(100) SrCu2Si2 surface (#139), 6.2 Å thin film / HSE06 / computed band gap E_g 0.00 eV